{"formula": "HCl-covered Si(100), 1.7 molecules/nm² adsorbed on the clean p(2×2) buckled-dimer reconstruction", "case": "surface unit cell of 1.18 nm²", "xc": "r2SCAN+rVV10", "remark": "from a provisional projection", "mean ICOHP of the intact back bonds to Si before the modification (surface Si bonded to 1 Cl of the added atoms) [eV]": -5.59, "mean ICOHP of the intact back bonds to Si after the modification (surface Si bonded to 1 Cl of the added atoms) [eV]": -5.30}